DFT results

According to r²SCAN, a Mo contact to BeTe(001) has a γ_int of 1.80 J m⁻².
At the r2SCAN+rVV10 level, a film of MgBr2(0001) on SnO2(101), lattice match 4 shows a work of separation per unit area of 0.239 J m⁻², a shortest interatomic distance across the interface of 3.05 angstrom and an interface dipole barrier of -0.292 eV.
At the r2SCAN+rVV10 with HSE06 band edges level, 1L-GeS/1L-SnSe2 shows a CBO (GeS relative to SnSe2) of 1.78 eV.
At the r2SCAN+rVV10 level, Cmce Ba5Sb4(100) on Fd-3m Ge(100) shows a work of separation per unit area of 1.52 J m⁻², a shortest interatomic distance across the interface of 2.60 angstrom and an interface dipole barrier of -0.398 eV.
At the r2SCAN+rVV10 with HSE06 band edges level, the Y(0001)–ZrS2 monolayer interface (remark: the sheet didn't stay whole; this method failed a lab check: a barrier's change between two contacts, against spectra) shows an n-type SBH of 0.511 eV and a p-type SBH of 1.47 eV.
At the r2SCAN+rVV10 level, 1L-W0.25Mo0.75Te2/1L-WSe2 shows an interfacial binding energy (Eb) of 17.3 meV/Å^2, an interlayer separation of 3.74 angstrom and an interfacial dipole step ΔV of -0.0440 eV.
At the r2SCAN+rVV10 with HSE06 band edges level, Fm-3m AgCl(100) on Fd-3m Ge(110), fit 2 shows a VBO (AgCl relative to Ge) of -1.48 eV and a CBO (AgCl relative to Ge) of 0.213 eV.
At the r2SCAN+rVV10 level, a film of Sc3InN(100) on Sr4As2O(001) shows a shortest interatomic distance across the interface of 2.67 angstrom and an interface dipole barrier of 1.39 eV.
According to r2SCAN+rVV10, Pnma PtSi(100) on P63/mmc YCuO2(11-20), fit 3 has a shortest interatomic distance across the interface of 1.67 angstrom and an interface dipole barrier of 2.70 eV.
According to r2SCAN+rVV10, a film of La4Ti3O12(0001) on rhombohedral LaAlO3(0001) has a work of separation per unit area of 1.62 J m⁻², a shortest interatomic distance across the interface of 2.33 angstrom and an interface dipole barrier of -0.735 eV.
At the r2SCAN+rVV10 level, a film of Li2CN2(101) on TiO2(101) (P42/mnm) shows a work of separation per unit area of 0.939 J m⁻², a shortest interatomic distance across the interface of 1.86 angstrom and an interface dipole barrier of -1.62 eV.
At the r2SCAN+rVV10 level, a film of V2GaC(0001) on TmTl(110), lattice match 3 shows a work of separation per unit area of 3.24 J m⁻², a shortest interatomic distance across the interface of 2.76 angstrom and a work function difference (V2GaC minus TmTl) of 1.01 eV.
According to r2SCAN+rVV10, a film of SnO2(100) on Mg3Sb2(0001), lattice match 2 has a work of separation per unit area of 1.30 J m⁻², a shortest interatomic distance across the interface of 1.94 angstrom and an interface dipole barrier of 2.25 eV.
According to r2SCAN+rVV10, P21/m Ta2Se3(10-1) on Fm-3m Ca(111) has a work of separation per unit area of 1.42 J m⁻², a shortest interatomic distance across the interface of 2.75 angstrom and a work function difference (Ta2Se3 minus Ca) of 1.48 eV.
At the r2SCAN+rVV10 level, a film of NaBr(100) on ZnSnSb2(100) shows a work of separation per unit area of 0.115 J m⁻², a shortest interatomic distance across the interface of 3.37 angstrom and an interface dipole barrier of 0.0288 eV.
According to r2SCAN+rVV10 with HSE06 band edges, the AlF3(10-14)/InGaAs2(112) [zincblende (110)] heterojunction has a VBO (AlF3 relative to InGaAs2) of -7.33 eV and a CBO (AlF3 relative to InGaAs2) of 2.86 eV.